Task: estimate the r²SCAN result for the actinium iron nitride AcFeN2 in #152.
Answer: effective mass of electrons in the (001) plane 2.0 m₀ and conduction-band effective mass along c 5.2 m₀

Q: What does r²SCAN+rVV10 give for CsLi2SbS4 in #121?
A: The effective mass of electrons in the (001) plane is 0.84 m₀ and the conduction-band effective mass along c is 0.66 m₀.

Q: What does r²SCAN give for Ba2HTeO6 in #1?
A: The electron mass 2° off the a-axis is 7.4 m₀.

Q: What does r²SCAN+rVV10 give for the sodium calcium protactinium selenide Na2Ca3PaSe6 in #12?
A: The electron effective mass along the b axis is 3.2 m₀, the electron effective mass at 7° from [101] is 4.3 m₀ and the electron effective mass at 7° from [10−1] is 7.7 m₀.

Task: estimate the r²SCAN+rVV10 result for the potassium lanthanum samarium sulfide K3LaSm2S6 in #12.
Answer: electron effective mass along the b axis 0.56 m₀, electron mass 3° off the a-axis 0.57 m₀ and electron effective mass at 3° from the normal to the ab plane 0.71 m₀

Q: What does r²SCAN+rVV10 give for IrSeCl in #156?
A: The effective mass of electrons in the (001) plane is 0.90 m₀ and the conduction-band effective mass along c is 0.89 m₀.

Task: estimate the r²SCAN+rVV10 result for dialuminum triselenide in #14.
Answer: electron effective mass along the a axis 0.36 m₀, electron effective mass along the b axis 0.57 m₀ and conduction-band effective mass along c 1.6 m₀

Task: estimate the r²SCAN+rVV10 result for Ba3SiSe5 in #62.
Answer: electron effective mass along the b axis 0.49 m₀, conduction-band effective mass along c 1.3 m₀ and electron effective mass along the a axis 1.7 m₀

Task: estimate the r²SCAN result for the nickel manganese chromium sulfide NiMn3Cr8S16 in #160.
Answer: effective mass of electrons in the (001) plane 5.1 m₀ and conduction-band effective mass along c 6.4 m₀

Q: What does r²SCAN give for the copper tin fluoride CuSnF6 in #15?
A: The conduction-band effective mass along the [101] axis is 3.7 m₀, the electron effective mass along the b axis is 13 m₀ and the electron mass 24° off the a-axis is 14 m₀.

Task: estimate the r²SCAN+U result for the lithium vanadium chloride Li2VCl4 in #65.
Answer: conduction-band effective mass along c 1.6 m₀, electron effective mass along the a axis 2.4 m₀ and electron effective mass along the b axis 28 m₀

Task: estimate the r²SCAN+rVV10 result for the potassium lead scandium bromide KPbScBr6 in #163.
Answer: effective mass of electrons in the (001) plane 23 m₀

Task: estimate the r²SCAN+rVV10 result for the potassium thallium vanadium telluride K2TlVTe4 in #121.
Answer: effective mass of electrons in the (001) plane 1.7 m₀ and conduction-band effective mass along c 0.83 m₀

Task: estimate the r²SCAN+rVV10 result for NaAlBr4 in Pnma.
Answer: electron effective mass along the b axis 0.33 m₀, electron effective mass along the a axis 0.38 m₀ and conduction-band effective mass along c 0.40 m₀

Task: estimate the r²SCAN+U result for V2O3F in #74.
Answer: conduction-band effective mass along c 0.91 m₀, electron effective mass along the a axis 1.3 m₀ and electron effective mass along the b axis 2.9 m₀

Task: estimate the r²SCAN+rVV10 result for C30H28S2 in #2.
Answer: effective electron mass along a direction 6° from [010] 3.6 m₀ and mn* at 8° to the bc-plane normal 15 m₀

Q: What does r²SCAN+rVV10 give for the cesium copper thorium selenide Cs2Cu2ThSe4 in #12?
A: The electron effective mass along the b axis is 0.50 m₀, the electron effective mass at 2° from the c axis is 0.58 m₀ and the mn* at 2° to the bc-plane normal is 7.3 m₀.

Q: What does r²SCAN give for the lead cadmium neptunium oxide Pb2CdNpO6 in #14?
A: The electron mass 3° off the a-axis is 6.5 m₀, the electron effective mass along the b axis is 9.5 m₀ and the electron effective mass at 3° from the normal to the ab plane is 17 m₀.

Task: estimate the r²SCAN+U+rVV10 result for Tl2VBr5 in Cmcm.
Answer: electron effective mass along the a axis 20 m₀, electron effective mass along the b axis 21 m₀ and conduction-band effective mass along c 25 m₀

Task: estimate the r²SCAN+rVV10 result for CsRbAuCl in R3m.
Answer: effective mass of electrons in the (001) plane 0.50 m₀ and conduction-band effective mass along c 0.39 m₀

Task: estimate the r²SCAN+rVV10 result for the rubidium potassium indium iodide RbKIn2I4 in #10.
Answer: conduction-band effective mass along c 0.35 m₀, electron effective mass along the b axis 0.35 m₀ and me* (⊥ bc) 1.2 m₀

Task: estimate the r²SCAN+U result for CaNi(SO4)2 in #12.
Answer: electron effective mass along the b axis 35 m₀

Task: estimate the r²SCAN+rVV10 result for the bismuth indium sulfide Bi2In4S9 in #11.
Answer: electron effective mass along the b axis 0.24 m₀, electron effective mass along the a axis 0.57 m₀ and out-of-plane (⊥ ab) electron effective mass m* 0.75 m₀

Task: estimate the r²SCAN+rVV10 result for C10H24Cl4CuN4S2 in P-1.
Answer: electron effective mass along the b axis 43 m₀